crystal; system; method; remark; min. N-H bond distance [Å]; maximum N–H bond length [Å]; N-Si bond distance [Å]; length of the hydrogen bond donated to nitrogen, measured between H and the acceptor [Å]; vertical position with respect to the top non-H surface atom prior to adsorption [Å]
β-Si3N4(0001) (6.0 NH2/nm², 6.0 NH/nm²); "N atom (in Cl2H2NSi; bonded to 2 H and Si; donating an H bond to N) of the adsorbed product of the step N-SiCl3* + NH3 → N-SiCl2(NH2)* + HCl (earlier: SiCl4 binds at N-H and loses Cl as HCl), coverage 0.67 × 10¹⁴ cm⁻²"; r2SCAN+rVV10; the product may have lower forms; 1.01; 1.02; 1.69; 2.08; 2.0